Simulation summary

compound & symmetry & system & theory & remark & result \\
\hline
the gas-phase dissociative ionization e⁻ + Sn(NHMe)(NEtMe) → Sn(NEtMe)⁺ + NHMe + 2 e⁻ & - & - & B2GP-PLYP-D3(BJ)//ωB97X-D3(BJ) & not checked against measurements & thermochemical threshold at 0 K 8.96 eV \\
a shorted capacitor of polar (Pca21) Hf0.5Zr0.5O2 (001) between W(110) electrodes & - & 8 cation planes thick, ordered alloy, bcc W strained to fit the film, abrupt single-domain model, polarization counted from cubic fluorite, with 1 O removed for each outermost cation at its top interface, polarized away from the top interface & r2SCAN+rVV10 & not checked against measurements; includes any change in the interface's reconstruction & reduction energy of the stoichiometric interface (relative to O$_{2}$ at 0 K, uncorrected) 4.51 eV per O removed \\
electron-attachment-induced fragmentation of vapor-phase GeOBr$_{2}$ into GeOBr⁻ and neutral Br & - & - & r2SCAN-D4//ωB97X-D3(BJ) & not checked against measurements & thermochemical threshold at 0 K -0.64 eV \\
dried a-SiO$_{2}$ with strained, exposed Si sites and 1.4 free OH/nm² & - & reaction HfCp(NMe2)3 → Hf(C5H5)(NMe2)2* + NMe2* (opening one of the surface's Si-O bonds; HfCp(NMe2)3 = (cyclopentadienyl)tris(dimethylamido)hafnium), 1.45 nm² cell & ωB97M-V//r2SCAN+rVV10 & not checked against measurements; one patch of a glass that a learned potential made; the slab has a lower form & adsorbed-product state energy with respect to the isolated reactants -3.91 eV \\
CdSe & P63mc & interstitial H at the I2 stacking fault on (0001), charge +1 & PBEsol on r2SCAN geometries & not checked against measurements & minimum segregation energy over sites in the planar fault, for the side of the polar fault on which the defect has the lower energy, negative if bound to the fault 0.011 eV; minimum segregation energy over sites near the planar fault, for the side of the polar fault on which the defect has the lower energy, negative if bound to the fault -0.007 eV \\
CSL Σ3 asymmetric tilt grain boundary (44$\bar{5}$)/($\bar{2}$$\bar{2}$7), common axis [1$\bar{1}$0], in fcc copper & - & - & RPBE & not checked against measurements & ideal work of separation 2.00 J m-2 \\
non-crystalline In–Ga–Zn oxide with [In]:[Ga]:[Zn] = 3:2:1 & - & In atom (bonded to 6 O; 3.70 Å from the defect) at an O vacancy (charge +2; the missing O was bonded to 2 In and 1 Ga; nearest metals In at 2.0 Å, In at 2.4 Å, Ga at 2.6 Å, Ga at 3.0 Å and Ga at 3.4 Å) & LAK on r2SCAN geometries & such values missed their lab check, which had only other elements; a learned potential made the glass; the sign means little, as η is near 1 & C_Q (e²qQ/h) of ¹¹⁵In -167 MHz \\
amorphous In-Ga-Zn oxide (In:Ga:Zn = 10:1:1) & - & O atom (bonded to 4 In at 2.07 to 2.19 Å), defect-free, quenched sample 1 & r2SCAN with semicore states & such values missed their lab check; a learned potential made the glass & C_Q(¹⁷O) -1.92 MHz \\
perovskite SrTiO3 with 1 Hf for Ti in 4 formula units & - & (110) film clamped to the lattice of SrRuO3, space group P1 & GGA-PBEsol & not checked against measurements; for one orientation of the dopants & strain energy relative to the unstrained cell 20.0 meV per formula unit; mean in-plane stress σ$_{∥}$ (tension positive) -3.7 GPa; imposed biaxial strain (positive values are tensile) -1.06 % \\
one H2O inserted into the amorphous InGaZnO$_{4}$ network as either an intact molecule or a pair of hydroxyls & - & at a site beside a void where it rests at charge 0 as two hydroxyls, with O bonded to Zn at 2.01 Å, Zn at 2.06 Å, In at 2.20 Å, and O bonded to Ga at 2.02 Å, In at 2.12 Å, Fermi level at the conduction band minimum, against water vapour & HISS & a learned potential made the glass; not checked against measurements, and a related check on crystals missed; without dispersion; one site in one model & ΔE$_{f}$ (charge 0) -0.85 eV \\
amorphous In-Ga-O with In:Ga = 3:1 & - & O atom (bonded to 3 In; 3.13 Å from the defect) at an O vacancy (charge 0; the missing O was bonded to 2 In and 1 Ga; nearest metals Ga at 1.6 Å, In at 2.0 Å, In at 2.6 Å, In at 2.9 Å and In at 3.7 Å) & r²SCAN & not checked against measurements; a learned potential made the glass; with the core hole its sign may differ & initial-state O 1s core-level binding energy shift relative to the O average in the defect-free film -0.48 eV; initial-state contribution to the O 1s binding energy shift, referenced to the same atom with no defect present -0.03 eV \\
reaction Al(C2H5)(acac)* → Al(C2H5)* + acac* on Al-terminated RuAl(100) & - & acac: acetylacetonate & RPBE//rev-vdW-DF2 & this method puts whole depositions too far uphill & reaction energy for separately adsorbed reactants and products 1.66 eV \\
Si(001)-(2×1) with all other surface sites capped by Cl & - & reaction PH3(g) → PH2* + H* (dissociative adsorption) at the two atoms of one dimer (bare Si and bare Si), 2.36 nm² cell & HSE06-D3(BJ)//r2SCAN+rVV10 with a ωB97M-V cluster correction & r2SCAN+rVV10 missed its lab check on barriers & E$_{a}$ from the adsorbed state 1.00 eV; transition-state energy relative to the separated reactants -0.49 eV; reverse activation barrier E$_{a}$(rev) 2.10 eV \\
C on Si's site near the interface of nitrided SiO2 on the polar faces of 4H-SiC & - & 5.8 Å into the 4H-SiC from interface 1, the Si face, (0001), of 4H-SiC against nitrided SiO2, at a site bonded to 4 C & TASK & one site in one model; one charge is only metastable; the same calculation in HSE06 missed its lab check & +2/+1 CTL referenced to the 4H-SiC VBM -0.56 eV; +1/0 CTL referenced to the 4H-SiC VBM -0.31 eV; 0/-1 CTL referenced to the 4H-SiC VBM 3.12 eV; 0/-2 CTL referenced to the 4H-SiC VBM 3.07 eV; -1/-2 CTL referenced to the 4H-SiC VBM 3.02 eV \\
amorphous In-Ga-Zn oxide (In:Ga:Zn = 1:3:2) & - & O atom (neighbours Ga at 1.88 Å (which has 4 O), Ga at 1.90 Å (4 O), Zn at 1.96 Å (4 O); 3.41 Å from the defect) at an O vacancy holding one H (charge +1; as H on metal; the missing O was bonded to 1 In, 1 Ga and 2 Zn; nearest metals Ga at 1.8 Å, Zn at 1.9 Å, In at 2.4 Å, Zn at 2.6 Å and Ga at 3.6 Å) & r²SCAN & not checked against measurements; a learned potential made the glass; without the cell's charged background, about 0.2 eV higher per unit of positive charge; with the core hole its sign may differ & initial-state O 1s core-level binding energy shift relative to the O average in the defect-free film -0.44 eV; initial-state contribution to the O 1s binding energy shift, referenced to the same atom with no defect present -0.44 eV \\
hydroxylated ($\bar{1}$11) surface of monoclinic ZrO$_{2}$ with 4.5 bridging OH groups per nm² & - & C atom (in C2H3O2; bonded to 2 O and C) of reacted acetic acid (split into C2H3O2 (on Zr) and H (on O)), coverage 0.75 per nm² & HSE06 ΔSCF on r2SCAN+rVV10 geometries & its lab check passed, but had no case like this; other products may be lower; less sure, as electrons probably drifted into a level that the hole pulls down & C 1s core ionization energy (relative to the vacuum level of the surface with no adsorbate, calibrated using one experimental peak) 293.72 eV \\
gas-phase reaction LaCp3 + HF → LaCp2F + CpH & - & - & transition-state theory on ωB97M-V//PBE0-D3(BJ) & not checked against measurements; the saddle lies below the separated products; the reactants first form a complex; the barrier from the reactants' complex may be much higher & log10 of the effective first-order rate constant in s⁻¹ for 100 Pa of coreactant at 200 °C 5.1; log10 of the effective first-order rate constant in s⁻¹ for 100 Pa of coreactant at 300 °C 4.8; log10 of the effective first-order rate constant in s⁻¹ for 100 Pa of coreactant at 400 °C 4.6 \\
wurtzite Al0.67Sc0.33N with Y on 16.7% of the cation sites & - & (0001) film at -1% biaxial strain, one quasi-random Al24Sc16Y8N48 cell, single domain & GGA-PBEsol & not checked against measurements & second-order elastic constant C11 248 GPa; second-order elastic constant C12 150 GPa; second-order elastic constant C13 130 GPa; second-order elastic constant C33 161 GPa; second-order elastic constant C44 85 GPa \\
[Zr(C$_{2}$H$_{4}$NO$_{2}$)$_{2}$(OH)$_{2}$(H$_{2}$O)] in aqueous solution & - & capped octahedral, singlet, ligand bound by 2 amine N and 2 carboxyl O; ligand, in any protonation state: glycinate & B3LYP-D4/C-PCM with no outer waters & - & highest harmonic frequency 3824 cm⁻¹ \\
Nb$_{3}$Sb (niobium antimonide) & Pm$\bar{3}$n & r2SCAN structure & LAK + Boltzmann transport with a constant relaxation time & the same calculation in r2SCAN missed its lab check on Hall coefficients for a constant mean free path; the mean Hall coefficient's sign depends on the scattering that is assumed & ordinary low-field Hall coefficient R$_{H}$ at 295 K (negative for electrons) 0.288 ×10⁻¹⁰ m³/C \\
one N atom replacing one O atom in amorphous In-Ga-Zn oxide (In:Ga:Zn atomic ratio 1:2:1) & - & at an O site originally bonded to Ga at 1.86 Å, In at 2.06 Å, In at 2.16 Å & HSE & a learned potential made the glass; not checked against measurements, and a related check on crystals missed; one site in one model; may include the glass's own relaxation & (+/-) charge transition level above the VBM 1.81 eV \\
gas-phase reaction MoF5(SH) → MoF5 + SH & - & - & ωB97M-V//PBE0-D3(BJ) & not checked against measurements & bond dissociation enthalpy at 298 K 105.7 kJ/mol; Gibbs free energy of reaction at 298 K and 1 bar 55 kJ/mol; Gibbs free energy of reaction at 500 K and 1 bar 21 kJ/mol; Gibbs free energy of reaction at 700 K and 1 bar -12 kJ/mol \\
breaking of the Ge-O bond in a cluster model of GeO$_{2}$, GeCl$_{3}$-OGeH$_{3}$, on reaction with HF$_{2}$⁻ in the aqueous phase & - & 3 further explicit waters, etchant at 1 mol/L, associative path & ωB97M-V/SMD//B3LYP-D4 & this method missed its lab check; the change with temperature is unreliable; rough, as its top isn't a saddle & free energy of activation ΔG$_{act}$ (80 °C, max. rise from reactants or any prior minimum) 49.2 kJ/mol; log10 of the pseudo-first-order Eyring rate constant per bond in s⁻¹ at 80 °C and 1 mol/L etchant 5.6 \\
m-HfO$_{2}$ & - & ruthenium in an interstitial position, charge +2, spin 1, about Ci symmetry, nucleus: O with 1 Ru at 2.00 Å and 3 Hf at 2.18 to 2.21 Å, 2.0 Å from the atom with the most spin, mean of 2 alike & DD-PBE0 on HSE06 geometries & the ground state is unsure & isotropic hyperfine parameter a for ¹⁷O -3.05 MHz; uniaxial hyperfine constant b of the oxygen-17 nucleus (A∥ = a + 2b) -4.78 MHz; ¹⁷O quadrupolar coupling constant C$_{Q}$ -3.27 MHz; spin-up minus spin-down electron count in the atom's Voronoi cell 0.061 electrons \\
Sn_3/(2×2)-O/Ru(0001) (θ_O = 0.25 ML, O at hcp sites) & - & lowest form found, unreacted with the surface & GGA-PBEsol & the same calculation in r2SCAN+rVV10 missed its lab check & binding energy per atom relative to isolated adatoms (positive = bound) 0.13 eV; detachment energy of one atom to an isolated adatom 0.40 eV \\
InP (indium phosphide) & F$\bar{4}$3m & As substituting for P at the In core of a 90° Shockley partial, Burgers vector 1/6⟨112⟩, line along ⟨110⟩, glide plane (111), core structure: glide set, with the double-period reconstruction, one defect per 16.7 Å of line & r²SCAN & - & nearest-neighbor distance of As at the dislocation core, charge state 0 2.66 Å; Löwdin charge on As at the dislocation core in charge state 0 -0.26 e; distance from the dislocation core center to the most stable site, q = 0 4.2 Å; excess Voronoi volume of its most stable site in the clean dislocation core, for charge state 0 7.4 % \\
Ni-Al compound NiAl & Pm$\bar{3}$m & migration of the aluminum vacancy, self-diffusion, rich limits set by the pure elements or spontaneous vacancies, ignoring other compounds & optB86b-vdW on r2SCAN geometries & the same calculation in r2SCAN missed its lab check; an upper bound; diffusion in real samples may be far faster & activation energy of diffusion with equilibrium vacancies, Ni-rich 2.58 eV; activation energy of diffusion with equilibrium vacancies, Al-rich 3.65 eV \\
N at the Σ5 (210)[001] symmetric tilt grain boundary in bcc W & - & one solute atom per 0.90 nm² & GGA-PBEsol & the same calculation in r2SCAN missed its lab check & lowest segregation energy, referenced to an interstitial site in bulk W (negative values favour segregation) -2.84 eV \\
reaction ClO$_{3}$(g) → ClO$_{2}$(g) + O(g) & - & - & PBE0-D3(BJ)//ωB97X-D3(BJ) & not checked against measurements & D_0 1.64 eV \\
*Al(CH$_{3}$)$_{2}$Cl → *Al(CH$_{3}$)$_{2}$ + *Cl over Mo(110) & - & - & rev-vdW-DF2 & it probably has a faster way to split & transition-state Al–Cl bond length for the bond being broken 2.48 Å; ν$_{imag}$ of the transition state (magnitude, slab frozen) 44 cm⁻¹; transition-state net Bader charge of the adsorbate -0.32 e; ΔE$_{ZPE}$‡ for the forward reaction -0.01 eV \\
Sc(cyclo[CCHCHCHCH])CpCl adsorbed on Al/Sc-terminated Al3Sc(111) & - & - & r2SCAN+rVV10//rev-vdW-DF2 & the same calculation in rev-vdW-DF2 missed its lab check & ΔE$_{form}$ (ref. Sc(s), CH$_{4}$(g), HCl(g), H$_{2}$(g)) 6.99 eV \\
V_N near the Al$_{2}$O$_{3}$/GaN(0001) interface & - & 6.1 Å into the GaN from interface 2, the N face, (000-1), of GaN against Al2O3, at a site bonded to 4 Ga & r²SCAN & one site in one model; not converged with the cell's size; the same calculation in HSE06 missed its lab check & effective correlation energy U (negative for negative-U behavior), charge state +2 -0.24 eV \\